Al6N5 [P3m1]; r2SCAN; mass per unit volume: 3.16 g/cc; formation energy ΔE_cp relative to the most competing phases: 120 meV atom⁻¹; atomization energy per atom: 5.50 eV/atom; density of states at the Fermi energy: 0.04 per eV per atom
NaAlSi6O(CN2)4N6 [P21]; PBE0 (remark: without LO-TO splitting); highest-frequency Γ mode without LO–TO splitting: 2416 cm⁻¹
LuZrHgIn5 [P4/mmm], (113) surface; r2SCAN; WF: 4.0 eV
indium sulfide (InS) [P31m, No. 157]; TASK; calculated direct–fundamental bandgap difference (TASK): 0.11 eV
beryllium tungsten oxide (Be4WO7) [F-43m, No. 216]; r2SCAN; V/N: 9 Å^3/atom
SnGeSiO6 [P312, No. 149]; r2SCAN; V/N: 10 Å^3/atom
strontium bismuth oxide (Sr4BiO7) [P21, No. 4]; r2SCAN; E_f: -2.3 eV/atom
lanthanum bismuth oxide (La5Bi2O6) [I4/mmm, No. 139]; r2SCAN; E_f: -3.0 eV/atom
WSeS [Pnnm, No. 58]; r2SCAN+D4; net magnetization: 0.0 μB/atom
Ca-In compound Ca2In [Pnma, No. 62]; r2SCAN; rms group velocity of electrons at the Fermi energy: 2.66 10⁵ m/s; plasma energy along the a direction: 2.13 eV; plasma frequency along the b axis: 1.92 eV; ħω_p,c: 1.56 eV
lutetium magnesium iron oxide (LuMgFeO4) [R3m, No. 160], (11-20) slab; r2SCAN+U; γ_surf: 1.3 J/m²
La3Ge6N11 [P4bm, No. 100], gap: HSE06, wavelength: 589, thickness: 500; r2SCAN with independent particles and HSE06's gap; spread of the absorption onset energy E_onset between polarisations: 0.12 eV; linear absorption coefficient at a wavelength of 589 nm: 0.00 per μm; theoretical maximum solar cell efficiency for a film 500 nm thick: 0.0 %; ion-clamped dielectric constant within the independent-particle approximation (IPA): 5.16; Abbe value: 25.3
BiInSi2Te6 [R3, No. 146], temperature: 900, bands: hse06, carriers: electrons, doping: 19; strained cells' stresses (r2SCAN+rVV10); longitudinal elastic constant c_l (input to AMSET): 44 GPa
GeSi2O6 [C2, No. 5]; r2SCAN (remark: without LO-TO splitting); highest-frequency Γ mode without LO–TO splitting: 1120 cm⁻¹
platinum aluminum oxide (Pt7Al3O6) [P3m1, No. 156], (0001) slab; r2SCAN; γ_surf: 1.2 J/m²
NaBiSe2 [R-3m]; HSE06 with spin-orbit coupling where it matters, over all directions; conduction-band effective mass: 0.24 mₑ